compound; symmetry; functional; arithmetic mean of the Voigt and Reuss shear moduli [GPa]; aggregate Young's modulus Y (VRH) [GPa]; polycrystalline Poisson's ratio ν (Hill average); polycrystalline longitudinal elastic wave velocity vl [km s⁻¹]; isotropic aggregate VS [km s⁻¹]; Debye temperature (elastic) [K]
ScTaO₄; #30; MACE-MPA-0+D3(BJ) (machine-learned potential); 71.51; 187.6; 0.312; 6.180; 3.233; 473.9